{"formula": "SbAsP", "sg": "P3̄m1", "xc": "DFT-r2SCAN", "E_f [eV atom⁻¹]": 0.09}
{"formula": "Sb(SO₄)Cl", "sg": "P1̄", "xc": "r2SCAN+rVV10", "E_f [eV atom⁻¹]": -1.37}
{"formula": "La₂SbN", "sg": "P4/nmm", "xc": "r2SCAN+rVV10", "E_f [eV atom⁻¹]": -1.61}
{"formula": "InSn2I5", "sg": "I4/mcm", "xc": "r2SCAN+rVV10", "E_f [eV atom⁻¹]": -0.51}
{"formula": "IrSiAs₃", "sg": "P2₁", "xc": "DFT-r2SCAN", "E_f [eV atom⁻¹]": -0.31}
{"formula": "Li2PtCd2", "sg": "R-3m", "xc": "DFT-r2SCAN", "E_f [eV atom⁻¹]": -0.43}
{"formula": "NaCu2Se2", "sg": "P42/m", "xc": "DFT-r2SCAN", "E_f [eV atom⁻¹]": -0.53}
{"formula": "Na2InO2F", "sg": "P-3m1", "xc": "DFT-r2SCAN", "E_f [eV atom⁻¹]": -2.24}